We ran r²SCAN + spin-orbit coupling on holes in Ga2InSb3 (Cc) (remark: The undoped crystal's own electrons and holes change the coefficient by 10 μV/K or more up to 10¹⁸ per cm³ at 300 K, up to 10¹⁹ at 600 K and up to 10¹⁹ at 900 K, and the second set's often at heavier doping and lower temperature too. Those values, of which some even have their sign reversed, hang on the gap, and on giving electrons and holes the same relaxation time. r2SCAN usually makes a gap too narrow. HSE06 gives these bands a gap of 0.40 eV) and found that its highest power factor over relaxation time (with a coefficient of at least 100 microvolt per K, 600 K) is 12 ×10¹⁰ W/(m K² s) and its highest power factor over relaxation time (with a coefficient of at least 100 microvolt per K, 900 K) is 25 ×10¹⁰ W/(m K² s).

We ran r²SCAN + spin-orbit coupling on electrons in BaF4GeO (Pbcm) and found that its highest power factor over relaxation time (300 K) is 3.2 ×10¹⁰ W/(m K² s), its highest power factor over relaxation time (600 K) is 8.8 ×10¹⁰ W/(m K² s) and its highest power factor over relaxation time (900 K) is 16 ×10¹⁰ W/(m K² s).